Task: estimate the HSE06 hybrid DFT result for orthorhombic ordered Sn₀.₂₅Ge₀.₅Si₀.₂₅O₂ [Cmm2].
Answer: calculated band gap 3.69 eV

Task: estimate the DFT-LDA result for tetragonal Ni₅Zn₂Al₃ [P4/mmm] (+1% biaxial strain in the (100) plane).
Answer: calculated band gap 0.00 eV

Task: estimate the r2SCAN+rVV10 result for monoclinic WMo₇Ir₅Pt₃ [Pm] (+1% uniaxial strain along [001]).
Answer: calculated band gap 0.00 eV

Q: What does HSE06 hybrid DFT give for monoclinic Ti₃SiO₈ [C2/m]?
A: The calculated band gap is 2.99 eV.

Task: estimate the HSEsol result for cubic PbSiO₃ [Pm3̄m].
Answer: calculated band gap 3.09 eV

Q: What does r2SCAN+SOC give for orthorhombic Ta₂CSi [Pmmn] (at 3 GPa)?
A: The calculated band gap is 0.00 eV.

Q: What does HSE03 give for PbCdS2 [P3m1]?
A: The calculated band gap is 1.72 eV.

Q: What does HSE06@PBE give for orthorhombic tridymite (SiO₂) [C222₁] (+0.75% biaxial strain in the (001) plane)?
A: The calculated band gap is 7.39 eV.
When unstrained SiO2 (phase not stated) is measured, the band gap is 8.95 eV.

Task: estimate the PBE+D3(BJ) result for Sn2S2TeSe [P3m1].
Answer: calculated band gap 0.00 eV

Q: What does GW (G₀W₀@PBE) give for monoclinic ordered W₀.₅Mo₀.₅Te₂ [Cm]?
A: The calculated band gap is 1.02 eV.

Q: What does PBEsol0 give for monoclinic YScIn₂N₄ [Cm]?
A: The calculated band gap is 2.76 eV.

Task: estimate the DFT-LDA result for tetragonal CuInSe₂ [P4̄m2] (+3% uniaxial strain along [001]).
Answer: calculated band gap 0.00 eV
Experiment gives unstrained CuInSe2 (chalcopyrite, I-42d) a band gap of 1.04 eV.

Task: estimate the mBJ result for zinc-blende GaAs [F4̄3m].
Answer: calculated band gap 1.21 eV
As measured, GaAs (F-43m) has a band gap of 1.35 eV (cubic).

Task: estimate the HSE06@PBE result for tetragonal Na₂CaOF₂ [P4/mmm] (-0.5% biaxial strain in the (001) plane).
Answer: calculated band gap 3.81 eV

Q: What does GLLB-SC give for orthorhombic SnF₂Br₂ [Cmmm] (-1.2% biaxial strain in the (010) plane)?
A: The calculated band gap is 3.13 eV.

Q: What does PBE0@PBE give for monoclinic ordered Mg₀.₅Hg₀.₂₅Zn₀.₂₅S [Cm]?
A: The calculated band gap is 3.37 eV.